First-principles data

1. low-density amorphous structure of InGaZnO4 at 5.24 grams per cubic centimetre, O atom (bonded to 2 In and 1 Ga; 3.34 Å from the defect) at an O vacancy holding one H (charge +1; as H on metal; the missing O was bonded to 1 In and 2 Zn; nearest metals In at 1.9 Å, Zn at 2.2 Å, Zn at 2.3 Å, Zn at 3.3 Å and In at 4.1 Å): LAK on r2SCAN geometries (remark: such values missed their lab check; a learned potential made the glass; includes a lasting rearrangement of the glass) ¹⁷O quadrupolar coupling constant C_Q 3.22 MHz